ThTc2Si2 (I4/mmm)
functional: r2SCAN with the coupling to phonons
Sommerfeld constant γ from r2SCAN: 19.15 mJ/(mol K²)